With diffusion Monte Carlo on cohesion (with LDA's fixed nodes), we obtain for As$_2$STe$_2$ in No. 166 a DMC cohesive energy of 2.67 eV per atom.
Calculations on C$_3$InZr$_4$ in No. 194 with DFT-r2SCAN yield an incompressibility of 160 GPa.